r2SCAN meta-GGA gives IrCoNi2Si4 (Pm) (remark: doubtful: it includes the strain energy of another functional's geometry) a ΔEf of -0.52 eV/atom. r2SCAN meta-GGA gives HfSiC₂ (#156) (remark: doubtful: it includes the strain energy of another functional's geometry) a ΔEf of -0.25 eV/atom. DFT (PBE) predicts that TaVC₂ (#123) has a ΔEf of -0.51 eV/atom. DFT-LDA gives IrCo₂NiSi₈ (#12) (remark: doubtful: it includes the strain energy of another functional's geometry) a ΔEf of -0.56 eV/atom. DFT (PBE) gives La2GaInO6 (R-3) a ΔEf of -2.54 eV/atom. DFT (PBE) gives Sn₂CGe (#8) (remark: doubtful: it includes the strain energy of another functional's geometry) a ΔEf of 0.60 eV/atom. revPBE gives ordered Zr₀.₅Hf₀.₅Si (#59) (remark: doubtful: it includes the strain energy of another functional's geometry) a ΔEf of -0.49 eV/atom. DFT (PBEsol) gives ordered Sn₀.₄Ge₀.₆ (#8) a ΔEf of 0.04 eV/atom. PW91 predicts that Pt4GeSi3 (R3m) (remark: doubtful: it includes the strain energy of another functional's geometry) has a ΔEf of -0.43 eV/atom. DFT (PBEsol) gives L12 NbZn₃ (#221) a ΔEf of -0.17 eV/atom. MACE-MPA-0 (machine-learned potential) predicts that LiCu₃O₂ (#224) has a ΔEf of -0.46 eV/atom. MS2 predicts that MnCuZnAl (#99) (remark: doubtful: it includes the strain energy of another functional's geometry) has a ΔEf of -0.16 eV/atom. DFT (PBEsol) predicts that Y₂SnSiO₇ (#8) has a ΔEf of -2.92 eV/atom. DFT (PBEsol) predicts that TaNbBi2 (Pc) has a ΔEf of 0.37 eV/atom. PBEsol+D3(BJ) predicts that Hg₂PBr (#166) (remark: doubtful: it includes the strain energy of another functional's geometry) has a ΔEf of -0.06 eV/atom. DFT (PBEsol) predicts that VCoSi (F-43m) has a ΔEf of -0.60 eV/atom.